DFT results

When the complex formed by fluorine replacing oxygen and a fluorine interstitial (F_O–F_i) in bixbyite In2O3 (charge +1, spin 1/2, about C1 symmetry, nucleus: In with 6 O at 2.08 to 2.26 Å, 2.16 Å from the atom with the most spin) is calculated with DFT-HSE06, the quadrupolar coupling constant CQ of ¹¹⁵In is 237 MHz, the asymmetry of the EFG tensor is 0.35, the net unpaired spin inside the atomic Voronoi polyhedron is -0.010 electrons, the Ns↑ − Ns↓ in the atom's PAW sphere is -0.008 electrons, the p-projected spin magnetization within the atom's PAW sphere is -0.008 electrons and the atomic d spin population ρd (PAW sphere) is 0.002 electrons.